Computed values

Ni₁₅Ge₂O₁₉ [P3̄1m, trigonal] by r²SCAN+U → shear modulus μ 59 GPa, Young modulus 156 GPa
MnAg₂O₃ [C2/m, monoclinic] by r2SCAN meta-GGA → shear modulus μ 31 GPa, Young modulus 86 GPa
CdSc₃O [Pm3̄m, cubic] by r2SCAN meta-GGA → shear modulus μ 78 GPa, Young modulus 188 GPa
AcNaS₂ [I4₁/amd, tetragonal] by r²SCAN+rVV10 → shear modulus μ 25 GPa, Young modulus 64 GPa
1T-SnSe₂ by r²SCAN+rVV10 → shear modulus μ 20 GPa, Young modulus 49 GPa
LiAlSnS4 [I-4] by r²SCAN+rVV10 → shear modulus μ 18 GPa, Young modulus 45 GPa
Sc₃B₄S [P6̄m2, hexagonal] by r2SCAN meta-GGA → shear modulus μ 155 GPa, Young modulus 356 GPa
NaAgI2 [R-3m] by r2SCAN meta-GGA → shear modulus μ 9 GPa, Young modulus 25 GPa
Zr₃MgN₄ [Pm3̄m, cubic] by r2SCAN meta-GGA → shear modulus μ 176 GPa, Young modulus 426 GPa
ScAgSe₂ [R3m, rhombohedral] by r2SCAN meta-GGA → shear modulus μ 18 GPa, Young modulus 50 GPa
MoZr₃C₄ [R3̄m, rhombohedral] by r2SCAN meta-GGA → shear modulus μ 181 GPa, Young modulus 439 GPa
Hf₃GeO₈ [I4̄2m, tetragonal] by r2SCAN meta-GGA → shear modulus μ 54 GPa, Young modulus 149 GPa
AlInCd₂Cs₂Te₆ [C2/c, monoclinic] by r2SCAN meta-GGA → shear modulus μ 9 GPa, Young modulus 23 GPa
Hf₂BO₈P [I4̄m2, tetragonal] by r2SCAN meta-GGA → shear modulus μ 120 GPa, Young modulus 307 GPa
Al₂Zn₁₅Na₂ [R3̄m, rhombohedral] by DFT (PBEsol) → shear modulus μ 35 GPa, Young modulus 89 GPa
TaAlO₄ [C2/m, monoclinic] by r2SCAN meta-GGA → shear modulus μ 88 GPa, Young modulus 229 GPa
VO [R-3] by r2SCAN meta-GGA → shear modulus μ 119 GPa, Young modulus 293 GPa
BaMoO4 [P21/c] by r²SCAN+U → shear modulus μ 26 GPa, Young modulus 67 GPa
PbSn3Se4 [Pm] by r²SCAN+rVV10 → shear modulus μ 19 GPa, Young modulus 47 GPa
TaTi₂Mg₆O₅N₄ [P3̄m1, trigonal] by r2SCAN meta-GGA → shear modulus μ 146 GPa, Young modulus 353 GPa
double perovskite CuSr₂TeO₆ by r²SCAN+U → shear modulus μ 55 GPa, Young modulus 146 GPa
Be2SeS [Pmn21] by r²SCAN+rVV10 → shear modulus μ 63 GPa, Young modulus 154 GPa
HfKSb [P4/nmm, tetragonal] by r2SCAN meta-GGA → shear modulus μ 15 GPa, Young modulus 38 GPa
ScMnCo2 [Fm-3m] by r2SCAN meta-GGA → shear modulus μ 72 GPa, Young modulus 186 GPa
MoTi₂Zr₃N [Fd3̄m, cubic] by r2SCAN meta-GGA → shear modulus μ 59 GPa, Young modulus 157 GPa
Al₄AgNa₂Ge₂ [I4/mmm, tetragonal] by r2SCAN meta-GGA → shear modulus μ 31 GPa, Young modulus 77 GPa
SnZrOs₂ [Fm3̄m, cubic] by r2SCAN meta-GGA → shear modulus μ 120 GPa, Young modulus 308 GPa
GaBa₂LiP₂S [I4̄m2, tetragonal] by r2SCAN meta-GGA → shear modulus μ 23 GPa, Young modulus 60 GPa
Ir₃Rh₂AgSb₄Te₈ [P3̄, trigonal] by r²SCAN+rVV10 → shear modulus μ 65 GPa, Young modulus 163 GPa
NaC₃ [P3̄m1, trigonal] by r²SCAN+rVV10 → shear modulus μ 55 GPa, Young modulus 132 GPa
SnAuLi₂ [F4̄3m, cubic] by DFT (PBEsol) → shear modulus μ 27 GPa, Young modulus 72 GPa
Ag₂CaSi₂ [I4/mmm, tetragonal] by r2SCAN meta-GGA → shear modulus μ 44 GPa, Young modulus 113 GPa